DFT results

Task: estimate the r²SCAN+rVV10 result for Pt₃InAs [P6̄m2, No. 187].
Answer: heat of formation -0.2 eV atom⁻¹

Q: What does r2SCAN meta-GGA give for Heusler Ru₂TiAl?
A: The heat of formation is -0.8 eV atom⁻¹.

Task: estimate the HSE06+D3 result for HgGeO₃ [R3̄, No. 148].
Answer: heat of formation -1.1 eV atom⁻¹

Task: estimate the r2SCAN meta-GGA result for La₄Ti₂W₇O₂₇ [P3̄, No. 147].
Answer: heat of formation -2.8 eV atom⁻¹

Q: What does r2SCAN meta-GGA give for SnTaO3N [Amm2]?
A: The heat of formation is -2.0 eV atom⁻¹.

Q: What does r²SCAN+rVV10 give for Rb₄BeP₂ [R3̄m, No. 166]?
A: The heat of formation is -0.5 eV atom⁻¹.

Q: What does r2SCAN meta-GGA give for BaMgZn₁₂ [Fm3̄c, No. 226]?
A: The heat of formation is -0.2 eV atom⁻¹.

Task: estimate the r2SCAN meta-GGA result for ScO2 [C2/m].
Answer: heat of formation -3.1 eV atom⁻¹

Task: estimate the r2SCAN meta-GGA result for Ca₄Ta₃NbN₈ [R3̄m, No. 166].
Answer: heat of formation -1.4 eV atom⁻¹

Task: estimate the r2SCAN meta-GGA result for Co₂Al₄O₉ [P3̄, No. 147].
Answer: heat of formation -2.6 eV atom⁻¹

Q: What does r2SCAN meta-GGA give for Pd₂Cu₅Be₅ [P3̄m1, No. 164]?
A: The heat of formation is -0.2 eV atom⁻¹.

Task: estimate the r²SCAN+U result for Cu₃AuO₂ [R3̄m, No. 166].
Answer: heat of formation -0.4 eV atom⁻¹

Q: What does r²SCAN+rVV10 give for SrPtH₄ [I4/mcm, No. 140]?
A: The heat of formation is -0.5 eV atom⁻¹.

Task: estimate the r2SCAN meta-GGA result for BaBe3O4 [P-62c].
Answer: heat of formation -2.9 eV atom⁻¹

Task: estimate the r²SCAN+U result for CaVO₃ [P1̄, No. 2].
Answer: heat of formation -2.9 eV atom⁻¹

Q: What does r²SCANh give for OsSn2 [Cmce]?
A: The heat of formation is 0.2 eV atom⁻¹.

Task: estimate the r2SCAN meta-GGA result for ZrNb₃ [Fm3̄m, No. 225].
Answer: heat of formation 0.1 eV atom⁻¹

Task: estimate the DFT (PBEsol) result for Zr2Si [I4/mcm].
Answer: heat of formation -0.8 eV atom⁻¹
In experiments on it, the formation enthalpy is -210 kJ/mol, or -0.724 eV/atom (298 K).

Task: estimate the r2SCAN meta-GGA result for PbCuOSe [I4/mmm, No. 139].
Answer: heat of formation -0.7 eV atom⁻¹

Q: What does r2SCAN meta-GGA give for MgZn₅Be₄S₁₀ [Cm, No. 8]?
A: The heat of formation is -1.1 eV atom⁻¹.

Q: What does DFT-LDA give for Zr₄N₃Cl₂ [P3̄m1, No. 164]?
A: The heat of formation is -2.1 eV atom⁻¹.

Q: What does HSE06 hybrid DFT give for ZnGeN2 [Pmc21]?
A: The heat of formation is -0.2 eV atom⁻¹.

Task: estimate the r²SCAN+U result for delafossite copper(I) aluminate [R3̄m, No. 166].
Answer: heat of formation -2.4 eV atom⁻¹

Q: What does r2SCAN meta-GGA give for GaGe₂ [I4₁/amd, No. 141]?
A: The heat of formation is 0.1 eV atom⁻¹.

Q: What does r2SCAN meta-GGA give for ZrNb₃V₇Mo [R3m, No. 160]?
A: The heat of formation is -0.1 eV atom⁻¹.

Q: What does r2SCAN meta-GGA give for Cu₅Ga₂Al₃O₁₀ [R3̄m, No. 166]?
A: The heat of formation is -2.0 eV atom⁻¹.

Task: estimate the r²SCAN+rVV10 result for Mn6Al5Si6 [I4/mmm].
Answer: heat of formation -0.3 eV atom⁻¹

Task: estimate the r²SCAN+rVV10 result for rock-salt thulium monosulfide.
Answer: heat of formation -2.3 eV atom⁻¹

Task: estimate the r2SCAN meta-GGA result for Rh₃Zn₂Al [P3̄m1, No. 164].
Answer: heat of formation -0.7 eV atom⁻¹

Q: What does r2SCAN meta-GGA give for BeInAlS₄ [I4̄, No. 82]?
A: The heat of formation is -1.1 eV atom⁻¹.

Task: estimate the r²SCAN+rVV10 result for molybdenum difluoride dioxide [Fmm2, No. 42].
Answer: heat of formation -2.5 eV atom⁻¹
Experimentally, MoO2F2 (phase not stated) has a formation enthalpy of -1200 kJ/mol (298 K).

Task: estimate the r²SCAN+U result for ZnCr(BO3)2 [R-3].
Answer: heat of formation -2.3 eV atom⁻¹